Calculations on trigonal BeZnSeTe (space group P3m1) (at 1.5 GPa) with DFT (r2SCAN) yield a calculated smallest direct gap of 1.906 eV.
Calculations on tetragonal ordered In0.5Al0.5P (space group P-4m2) ((110) plane strained biaxially by +1.5%, remaining dimensions unchanged) with DD-RSH-CAM yield a calculated smallest direct gap of 2.214 eV. Experiment gives In0.5Al0.5P (alloy, F-43m) a smallest direct gap of 2.61 eV (film, 6e+17 carriers per cm³, p-type cladding layer in laser structure, photoreflectance).
With DFT (PBEsol), we obtain for orthorhombic SrLuAuS3 (space group Cmcm) (remark: without LO-TO splitting) a highest phonon wavenumber at q = 0 (without LO–TO splitting) of 313 1/cm.
Calculations on 1T-HfS2 (space group P-3m1) with rVV10 yield a lowest zone-center optical phonon frequency (negative if imaginary) of 136.4 1/cm.
With r2SCAN-L, we obtain for tetragonal ZrNiSi2 (space group P4/nmm) (cell parameters taken from TiNiSi2) a near-Fermi-level density of states (DOS, window half-width ≈ 0.2 eV) of 0.579 states/eV per atom.
With DFT (r2SCAN), we obtain for cubic ScTiNi4 (space group F-43m) (remark: without LO-TO splitting) a highest phonon wavenumber at q = 0 (without LO–TO splitting) of 372 1/cm.
Calculations on cubic ZrRu2Si (space group Fm-3m) (uniaxial [001] strain of -1%) with PBEsol on HSE06 bands with spin–orbit coupling yield a directionally averaged electron mobility at room temperature of 73.81 cm²/(V s), a μn (∥ stress, 300 K) of 12.14 cm²/(V s), a μn (⊥ stress, avg., 300 K) of 104.6 cm²/(V s), a 300 K hole mobility μp, avg. over crystal directions of 1348 cm²/(V s), a 300 K mobility of holes in the loading direction of 2175 cm²/(V s) and a μp (⊥ stress, avg., 300 K) of 935.2 cm²/(V s).
Calculations on TiZn2 (space group P-3m1) with PET-OMAD-S (machine-learned potential) yield a ΔEf of -0.2 eV atom⁻¹.
With hybrid DFT (HSE06), we obtain for CdAs2 (space group I4122) (-1.6% uniaxial strain along [001]) a cell volume per atom of 25 Å³/atom.
With PET-OMat-S (machine-learned potential), we obtain for CdZnGe2As4 (space group I-4) a cell volume per atom of 25 Å³/atom.
With HSE12, we obtain for elpasolite Cs2KCuF6 a net magnetization of 0.2 Bohr magnetons per atom.
With PET-MAD-S 1.6 (machine-learned potential), we obtain for Ca4AsTe2Cl (space group I4/mmm) a VRH shear modulus G of 23.44 GPa, a Hill Young's modulus EH of 57.79 GPa, a single-crystal elastic constant C11 of 89.59 GPa, a single-crystal elastic constant C12 of 15.02 GPa, a single-crystal elastic constant C13 of 17.68 GPa and a single-crystal elastic constant C33 of 52.74 GPa.
Calculations on Heusler MnRh2Sn (space group Fm-3m) with optPBE-vdW (remark: without LO-TO splitting) yield a highest phonon wavenumber at q = 0 (without LO–TO splitting) of 199 1/cm.
With PET-OMat-S (machine-learned potential), we obtain for Ti2GeC MAX phase a lowest zone-center optical phonon frequency (negative if imaginary) of 100.8 1/cm.
Calculations on MoWV4 (space group F-43m) with hybrid DFT (HSE06) yield a calculated E_gap of 0.0 eV.
Calculations on monoclinic CsRbAgSb (space group P2_1/m) with DFT (PBEsol) yield a cell volume per atom of 38 Å³/atom.
Calculations on YAlO3 (space group Pnma) (at 9 GPa) with DFT (r2SCAN) (remark: without LO-TO splitting) yield a highest phonon wavenumber at q = 0 (without LO–TO splitting) of 784 1/cm.
Calculations on orthorhombic ScV2N (space group Cmmm) with r2SCAN+SOC yield a ΔEf of -0.8 eV atom⁻¹.
With MACE-MPA-0 (machine-learned potential), we obtain for rhombohedral ordered InAs0.4Sb0.6 (space group R3m) a single-crystal elastic constant C44 of 15.57 GPa, a Poisson's ratio (Voigt–Reuss–Hill average) of 0.322, an empirically predicted hardness HV of 2.683 GPa, a longitudinal wave velocity of the polycrystalline aggregate of 3.541 km s⁻¹, a shear sound speed (polycrystalline) of 1.816 km s⁻¹ and an elastic Debye temperature θD of 187.7 K.
Calculations on Ba3Mg3SbAs2H3 (space group R3) with DFT (PBEsol) yield a longitudinal wave velocity of the polycrystalline aggregate of 4.002 km s⁻¹, a shear sound speed (polycrystalline) of 2.408 km s⁻¹ and an elastic Debye temperature θD of 281.0 K.
Calculations on rhombohedral Hg5S2Se2Te (space group R3m) with PET-OMat-S+D3(BJ) (machine-learned potential) yield a VRH shear modulus G of 12.84 GPa, a Hill Young's modulus EH of 35.30 GPa, a single-crystal elastic constant C11 of 63.57 GPa, a single-crystal elastic constant C12 of 39.52 GPa, a single-crystal elastic constant C13 of 34.33 GPa and a single-crystal elastic constant C33 of 78.98 GPa.
Calculations on rhombohedral InGa2BN4 (space group R3m) with SevenNet-l3i5 (machine-learned potential) (remark: without LO-TO splitting) yield a highest phonon wavenumber at q = 0 (without LO–TO splitting) of 1130 1/cm.
Calculations on monoclinic Ag2B2SeTe3 (space group C2) (ε_biax = +1.5% in the (001) plane) with DFT (PBEsol) yield a lowest zone-center optical phonon frequency (negative if imaginary) of 25.66 1/cm.
With MACE-MPA-0 (machine-learned potential), we obtain for tetragonal LaZnGe3 (space group I-4m2) (remark: doubtful: it relaxed to a cell whose proportions differ from the given one's by over 8%) a ΔEf of -0.3 eV atom⁻¹.